Computed values

Within rev-vdW-DF2, the reaction Rh(CH2CHCHCH2)(Cp)* → Rh(CH2CHCHCH2)* + (Cp)* on Rh(211) precovered with 1.7 (Cp) per nm² (surface cell area 1.78 nm²) (remark: the layer rearranges into a higher form than its reference, and a lower one may exist; the search may have missed a lower arrangement of the layer) is found to have a Rh-C distance in the transition state (breaking bond) of 2.57 Å, a magnitude of the transition state's imaginary frequency (rigid slab) of 50 cm-1, a net Bader charge on the adsorbate in the transition state of -0.40 e and a zero-point correction to the forward barrier of -0.02 eV.